First-principles data

AuO2Y in No. 166 (temperature: 300, grain: 20) was studied in DFT-r2SCAN, where its lattice thermal conductivity along the most conductive direction at 300 K (BTE, r2SCAN) equals 6.04 W m⁻¹ K⁻¹, its r2SCAN-BTE orientationally averaged lattice thermal conductivity at 300 K in the isotopically pure limit equals 5.39 W m⁻¹ K⁻¹, its r2SCAN BTE 4ph share of heat-carrying phonon scattering at T = 300 K equals 22 % and its phonon mean free path at 50% cumulative lattice thermal conductivity at 300 K (BTE, r2SCAN) equals 8.8 nm.
Within DFT-r2SCAN, iridarsenite (As2Ir) in No. 14 (temperature: 300) is found to have a lattice thermal conductivity along the most conductive direction at 300 K (BTE, r2SCAN) of 30.45 W m⁻¹ K⁻¹, a lowest principal lattice thermal conductivity at 300 K from the phonon Boltzmann equation with r2SCAN force constants of 26.72 W m⁻¹ K⁻¹, a highest-to-lowest directional ratio of lattice thermal conductivity κl at 300 K obtained by solving the BTE with r2SCAN force constants of 1.14, a r2SCAN-BTE orientationally averaged lattice thermal conductivity at 300 K in the isotopically pure limit of 29.34 W m⁻¹ K⁻¹, a mean phonon Γ/ω at 300 K (r2SCAN BTE) of 0.2 % and a fraction of the phonon thermal conductivity carried by interband tunneling at 300 K (r2SCAN BTE) of 0.0 %.